Compound & System & Theory & Remark & Shortest bond length Hf-O [Å] & Longest bond length Hf-O [Å] & Shortest bond length Hf-F [Å] & Longest bond length Hf-F [Å] & Bond length Hf-F (to the adsorbate) [Å] \\
\hline
fluorinated monoclinic HfO2(001), with 7.6 bridging F per nm² & surface Hf atom (bonded to 4 O and 2 F, and to F of the adsorbate; 1.0 Å below the adsorbate-free surface's top heavy atom) beside intact adsorbed MoF6, coverage 0.95 per nm² & r2SCAN+rVV10 & one of several forms of this termination; the surface is metastable, as it has a lower form; partly dissociated, with a bond stretched by over 18%; at best metastable, as a reacted form is lower & 2.02 & 2.25 & 2.05 & 2.12 & 2.15 \\